* InGa2Se3 (P1): r2SCAN+rVV10 electron DOS mass 0.14 mₑ, smallest principal value of the conduction-band effective mass tensor 0.14 mₑ, maximum directional electron effective mass 0.14 mₑ, splitting between the lowest and next conduction bands at the conduction band minimum 0.74 eV, valence-band DOS effective mass 0.71 mₑ, hole effective mass in the lightest direction 0.14 mₑ